First-principles data

HSE06 gives a (100)-cut slab of Co3 Ni2 Pt4 (thickness: approx. 8 Å, indexing: ordered cell, substitution: Al for outermost Pt) a density of states within about 0.2 eV of the Fermi level of 0.275 states/eV per atom, a spin polarisation near the Fermi level of 3.85 % and a largest spin moment on one atom of 2.317 μB.
GGA-PBEsol predicts that the (11-20) surface plane of Cr1 Hf1 N3 Ti1 (P3m1) (9.2 Å thin film) (remark: not the ground state) has a density of states within about 0.2 eV of the Fermi level of 0.376 states/eV per atom, a spin polarisation near the Fermi level of 10.04 % and a largest spin moment on one atom of 1.924 μB.